Computed values

| formula | space group | case | functional | remark | result |
|---|---|---|---|---|---|
| Ba2P2O7 | Pnma, orthorhombic | (011)-oriented surface, terminated by a half-occupied layer of Ba, with O beneath | r2SCAN | - | outer atoms move out from slab middle (Ba) -0.40 Å |
| Cu2Al2Se3S | C2, monoclinic | substitutional vanadium on the Cu site | r2SCAN with HSE06 band edges | - | zero phonon line (hole capture at charge 0) 1.76 eV; relaxation energy (hole capture at charge 0) 0.47 eV; mean phonon energy (hole capture at charge 0) 28 meV; lower bound on the Huang Rhys factor (hole capture at charge 0) 17.1; classical barrier to nonradiative capture (hole capture at charge 0) 0.89 eV; emission peak if radiative (hole capture at charge 0) 1.29 eV |
| C14H18O12S2Zn | P-1, triclinic | (010)-oriented surface, terminated by H (out of H3O), with O, H, H2O (out of H3O) and H beneath | r2SCAN+rVV10 | - | tensile surface stress averaged over directions 0.0 N/m |
| Sr2RhO3 | Immm, orthorhombic | (101)-oriented surface, Sr-terminated, with O beneath, from the bulk band edges | r2SCAN | - | electron affinity 1.79 eV |
| C10H12MnN2O6 | C2/c, monoclinic | (010)-oriented surface, terminated by 2 H (out of O2H2), with 2 O (out of O2H2) and 2 H beneath | r2SCAN+rVV10 | - | moment within spheres of topmost atoms (Mn) 3.98 μB |
| BiO(IO3) | Pca21, orthorhombic | O vacancy (V_O), site 4a at 0.12 0.22 0.39 | DD-RSH-CAM | further charges may be stable | transition level above valence band (+2/0) 2.09 eV; transition level below conduction band (+2/0) 2.13 eV |
| SnGe2I6 | C2/m, monoclinic | - | r2SCAN+rVV10 | - | nearest neighbours (Ge–I) 2.97 Å; nearest neighbours (Sn–I) 3.15 Å |
| CaMgSiO4 olivine | - | neutral O vacancy (V_O), site 4c at 0.42 0.25 0.25, O-rich | r2SCAN | - | unrelaxed formation energy 6.54 eV; change of net moment 0.0 μB |